Simulation summary

Formula & Space group & Method & E$_{BP}$ − E$_{CBM}$ (shifted) [eV] \\
\hline
Hg$_{4}$InGa$_{7}$O$_{16}$ & R$\bar{3}$m & derived from HSE06 and from an estimate of the branch point (r²SCAN+rVV10) & 0.93 \\
InGaN2 & Pna21 & derived from HSE06 and from an estimate of the branch point (r²SCAN+rVV10) & 0.20 \\
HgGa2O4 & Fd-3m & derived from HSE06 and from an estimate of the branch point (r²SCAN+rVV10) & 0.86 \\
Tl$_{3}$Ga$_{5}$O$_{12}$ & Cm & derived from HSE06 and from an estimate of the branch point (r²SCAN+rVV10) & 0.71 \\
Mg$_{3}$Zn$_{2}$In$_{5}$N$_{5}$S$_{5}$ & Pmc2$_{1}$ & derived from HSE06 and from an estimate of the branch point (r²SCAN) & 0.33 \\
Tl$_{2}$Ge$_{2}$O$_{7}$ & Imma & derived from HSE06 and from an estimate of the branch point (r²SCAN) & 1.480 \\
BiMgZnInO$_{6}$ & Pna2$_{1}$ & derived from HSE06 and from an estimate of the branch point (r²SCAN) & 1.150 \\